Simulation summary

When S occupying Ni sites at a symmetric tilt boundary in CsCl-type NiAl (Σ = 5, boundary plane (310), tilt axis [001]) (1.29 solute atoms/nm²) is calculated with DFT-r2SCAN, the minimum S-Ni internuclear distance is 2.16 Å, the minimum S-Al internuclear distance is 2.33 Å and the additional expansion perpendicular to the boundary plane vs. the clean boundary is 0.09 Å.
We ran DFT-r2SCAN on sulfur substituted for silicon at the (011) twin boundary in MnP-structured NiSi (1.51 solute atoms/nm²) and found that its minimum S-Ni internuclear distance is 2.21 Å, its minimum S-Si internuclear distance is 2.63 Å, its net Bader charge of the S solute atom is -0.66 e and its additional expansion perpendicular to the boundary plane vs. the clean boundary is 0.05 Å.